When ordered Ba₀.₅Sr₀.₂₅Ca₀.₂₅ (F4̄3m, No. 216) is calculated with HSE06 hybrid DFT, the density of states within about 0.4 eV of the Fermi level is 1.215 states/eV per atom.
We ran optB86b-vdW on a two-dimensional crystal of Sn₂Te₂Se (R3̄m, No. 166) (1 layer) and found that its work function is 4.94 eV.